PBEsol predicts that Zn2LiO3 (C2/c) (-2.4% uniaxial strain along [010]) has an atomic volume of 9 A^3/atom. PET-MAD-S 1.6 (machine-learned potential) gives WMn2Sn (Fm-3m) (+3.6% biaxial strain in the (001) plane) a strain energy Es of 40.24 meV per atom and an average of the two in-plane principal stresses (tension taken as positive) of 13.28 GPa. Measurements on unstrained AlAs (zincblende, F-43m) find a smallest direct gap of 3.02 eV (300 K). PBEsol gives AlAs (+0.5% biaxial strain in the (001) plane) a calculated minimum vertical band gap of 1.655 eV. PBEsol predicts that Lu (P63/mmc) has a density of states within about 0.2 eV of the Fermi energy of 1.594 states/eV per atom and a mean Fermi speed of 3.315 10⁵ m/s. When GaN (P63mc) is measured, the electronic permittivity is 5.35 (wurtzite, high-frequency) and the refractive index is 2.35 (wurtzite, at 1000 nm). LDA predicts that wurtzite GaN (P63mc) has a lowest q = 0 optical phonon frequency ν_opt (minus sign if imaginary) of 139.8 cm-1, an average high-frequency dielectric constant of 5.686 and an orientationally averaged refractive index in the long-wavelength limit of 2.385. PBE predicts that SrZrO3 (P4mm) has a calculated energy gap of 3.3 eV. PBE predicts that InSn (Pm-3m) (remark: doubtful: it includes the strain energy of another functional's geometry) has a total-energy difference E − E_C2/m of 17.55 meV per atom. In the lab, La2O3 (P-3m1) shows a band gap of 6.0 eV. AM05 gives hexagonal La2O3 (P-3m1) a calculated energy gap of 3.8 eV. WC gives CoAg3 (Imm2) (on the lattice of Ru3Co) a magnetization M of 0.4 μB per atom. optB88-vdW gives GaInN2 (R-3m) (at 4 GPa) a lowest q = 0 optical phonon frequency ν_opt (minus sign if imaginary) of 125.1 cm-1. LDA predicts that WZr2HfF12 (R-3m) has a density of states within about 0.4 eV of the Fermi energy of 0.512 states/eV per atom. LDA gives SbGaSe2Te (C2/m) (+1% biaxial strain in the (100) plane) a calculated energy gap of 0.0 eV.